We ran PBEsol ΔSCF on r2SCAN+rVV10 geometries on a surface Hf atom (bonded to 7 O; 1.6 Å below the adsorbate-free surface's top heavy atom) beside intact adsorbed CO on hydroxyl-covered monoclinic HfO2(-111) with OH densities of 2.3 nm⁻² (terminal) and 2.3 nm⁻² (bridging) (at a coverage of 0.76/nm²) (remark: its lab check passed, but had no case like this; less sure for a transition metal in a compound) and found that its Hf 4f7/2 BE shift from the substrate signal is 0.31 eV.